{"formula": "tungsten diarsenide", "sg": "P6_3/mmc", "xc": "HSE12s", "lowest Γ-point phonon frequency excluding acoustic modes (imaginary reported as negative) [1/cm]": 55.80}
{"formula": "AgLiSc2Se3Te", "sg": "P1", "xc": "GGA-PBEsol", "elastic-constant Debye temperature T_D [K]": 141.2}
{"formula": "delta1-molybdenum mononitride", "case": "+3.6% shear, axes [11-20] and [0001]", "xc": "HSE", "lowest Γ-point phonon frequency excluding acoustic modes (imaginary reported as negative) [1/cm]": 466.8}
{"formula": "RuCoAl2", "sg": "Cmmm", "xc": "MACE-MPA-0 (machine-learned potential)", "shear modulus (VRH average) [GPa]": 119.2, "Young's modulus E in the Hill approximation [GPa]": 295.2, "Poisson's ratio (Hill)": 0.238, "v_L (polycrystal) [km s⁻¹]": 7.044, "v_t (polycrystal) [km s⁻¹]": 4.129, "elastic-constant Debye temperature T_D [K]": 584.1}
{"formula": "molybdenum triboride", "sg": "C2/m", "xc": "GGA-PBEsol", "B_0 [GPa]": 282}
{"formula": "Ba2BrCIN2", "sg": "Cm", "xc": "SOGGA", "direction-averaged hole mass m_h (harmonic mean) [m_e]": 1.391}
{"formula": "AgHf2LiPd2", "sg": "Amm2", "xc": "HSE", "mean density of states in a window of roughly ±0.2 eV centred on E_F [states/eV per atom]": 0.272, "shear modulus (VRH average) [GPa]": 55.36, "Young's modulus E in the Hill approximation [GPa]": 144.2, "Poisson's ratio (Hill)": 0.302, "v_L (polycrystal) [km s⁻¹]": 4.222, "v_t (polycrystal) [km s⁻¹]": 2.248}
{"formula": "In2ZnZr", "sg": "P4/mmm", "xc": "r²SCAN+SOC", "mean density of states in a window of roughly ±0.2 eV centred on E_F [states/eV per atom]": 0.242, "average Fermi velocity [10⁵ m/s]": 8.775}
{"formula": "Al2Nb", "sg": "P6/mmm", "xc": "HSE", "remark": "without LO-TO splitting", "ω_max(Γ) [1/cm]": 376}
{"formula": "AlGa2Na3O6", "sg": "C2/m", "xc": "GGA-PBEsol", "lowest Γ-point phonon frequency excluding acoustic modes (imaginary reported as negative) [1/cm]": 165.0, "average high-frequency dielectric constant": 3.397, "orientationally averaged refractive index in the long-wavelength limit": 1.843}
{"formula": "As3K", "sg": "I4/mcm", "xc": "GGA-PBEsol", "formation energy [eV atom⁻¹]": 0.2}
{"formula": "Li2O4PbRb2", "sg": "C2/m", "xc": "DFT-LDA", "effective mass of electrons [m_e]": 0.40}